DFT results

Q: What does DD-r2SCANH with spin-orbit coupling give for In3S6Sc in No. 148?
A: The DD-r2SCANH minimum direct gap minus fundamental gap is 0.08 eV.

Task: estimate the r²SCAN result for LaRh6Sb4 in No. 187.
Answer: formation energy -0.66 eV atom⁻¹

Q: What does r2SCAN+U give for Li6Mn15O32 in No. 12?
A: The B_0 is 120 GPa.

Task: estimate the a search for hops corrected in HSE06 (with a learned potential, which alone relaxed some or all structures) result for orthorhombic BiO4Ta (ion: Cu, by: interstitial, directions: 1) (remark: here with no correction for the supercell's size).
Answer: E_m (Cu_i, lowest-barrier path, HSE06) 0.64 eV